First-principles data

Crystal & Theory & Remark & Thermochemical threshold energy at 0 K [eV] \\
\hline
the gas-phase dissociative electron attachment e⁻ + SiClBr → SiCl + Br⁻ & r2SCAN-D4//ωB97X-D3(BJ) & not checked against measurements & 0.45 \\